{"compound": "baddeleyite-type HfO2", "system": "Cu-C pair (Cu_i–C_O), charge -1, on the O site with 4 Hf at 2.14 to 2.25 Å, atom: Cu with 3 O at 1.90 to 2.44 Å, 1 C at 1.92 Å and 5 Hf at 2.57 to 2.81 Å, part of the defect", "method": "PBEsol ΔSCF on r²SCAN geometries", "remark": "such values missed their lab check, which had only other elements", "Cu 2p BE shift referenced to the copper-on-hafnium defect with charge -3 [eV]": 2.81}
{"compound": "zinc-blende SiGe", "space_group": "F-43m", "system": "Cu on Si's site, an ordered alloy, charge -3, atom: Cu with 4 Ge at 2.29 Å, part of the defect", "method": "r²SCAN ΔSCF", "remark": "such values missed their lab check, which had only other elements; one k-point can split like atoms by about 0.3 eV", "Cu 2p core-level binding energy shift relative to interstitial Cu in charge state +1 [eV]": -2.33, "initial-state component of the Cu 2p XPS chemical shift, referenced to the copper interstitial in the +1 charge state [eV]": -1.77, "final-state screening term in ΔEB(Cu 2p) relative to Cu_i(q = +1) [eV]": -0.56}
{"compound": "Cu2O", "space_group": "Pn-3m", "system": "H-Zn pair (H_i–Zn_Cu), charge 0, atom: Cu with 2 O at 1.88 to 1.90 Å and 1 H at 1.94 Å, 1.9 Å from the defect", "method": "r²SCAN ΔSCF", "remark": "such values missed their lab check, which had only other elements", "Cu 2p binding energy shift with respect to the pristine bulk [eV]": -0.38, "initial-state contribution to the Cu 2p core-level shift relative to the perfect crystal [eV]": -0.36, "core-hole screening component of the copper 2p XPS chemical shift vs. the defect-free crystal [eV]": -0.02}